Crystal, Space group, Theory, Result
Ti5GaSb3, "P63/mcm, #193", r2SCAN meta-GGA, average volume per atom 17.9 Å³ per atom
Ti2ZnGa3, Cmmm, r2SCAN meta-GGA, formation enthalpy -0.47 eV atom⁻¹